DFT results

- HgS2O6F2 in P-3: r2SCAN+rVV10 electric field gradient (EFG) Vzz at sulfur nuclei 8.74 ×10²¹ V/m², η of the EFG at S 0.00, modulus of the sulfur nuclear quadrupole coupling e²Qq/h 14.7 MHz, highest pure quadrupole resonance frequency of sulfur 7.33 MHz, electric field gradient (EFG) Vzz at oxygen nuclei 13.3 ×10²¹ V/m², η of the EFG at O 0.22